DFT results

With r2SCAN+rVV10, we obtain for a freestanding ZrO2 membrane with (110) faces and 6 cation layers, derived from the centrosymmetric Pbcn polymorph (pristine surface, fixed symmetry, indexed using lattice parameters 5.0, 5.6 and 5.2 Å) (remark: not checked against measurements; the Pbcn crystal isn't quite a minimum; keeps its phase only while its symmetry is held) a surface stress component parallel to the 5.18 Å lattice vector (positive = tensile) of -3.28 N/m, a surface stress perpendicular to the 5.18 Å cell edge (tensile positive) of -0.38 N/m and a shear surface stress abs(f12) (axis 1 along the 5.18 Å lattice vector) of 0.01 N/m.